Calculated properties

wurtzite CdS in P63mc, (11-20) surface, 6.3 Å film by PBE => electron affinity (EA) 4.09 eV; vs experiment: CdS (P63mc): electron affinity 4.5 eV (n-type)
Bi2Mg2Ca in #164, (11-20) surface, film thickness 4.7 Å by HSE06@PBE => electron affinity (EA) 3.07 eV
indium(II) sulfide in #194, ultrathin sheet, 1L nanosheet by PBEsol+D3 => electron affinity (EA) 4.60 eV
α-gallia in #167, (0001) surface, film thickness 9.0 Å by PBEsol => electron affinity (EA) 4.01 eV; vs experiment: Ga2O3 (C2/m): electron affinity 4 eV (approximate)
Al2PSb in R3m, (11-20) surface, 4.1 Å film by PBE+D3 => electron affinity (EA) 3.64 eV
NiPdCs4Sb4 in #12, (0 1 0) surface, film thickness 7.6 Å by PBEsol (remark: doubtful: the cells may differ in a second way, such as a distortion that only some of them made, so their differences needn't come from the stated change) => electron affinity (EA) 1.74 eV
SnSi2Ge3 in #8, (0 1 0) surface, 8.1 Å layer with hydrogen surface passivation by PBEsol => electron affinity (EA) 3.46 eV
germanium, (0 0 1) surface, 13.0 Å layer with hydrogen surface passivation by PBE => electron affinity (EA) 3.98 eV